DFT results

Q: What does PBEsol on HSE06 geometries give for a defect pair of a N substitutional on O and a Hf substitutional on La (N_O–Hf_La) in A-La₂O₃ (charge +1, spin 1/2, on the O site with 6 La at a mean 2.73 Å, about C1 symmetry, nucleus: La with 6 O at 2.35 to 2.75 Å and 1 N at 2.82 Å, 2.82 Å from the atom with the most spin) (remark: this charge is never the stable one)?
A: The site spin magnetisation (Voronoi-cell integration) is 0.013 electrons.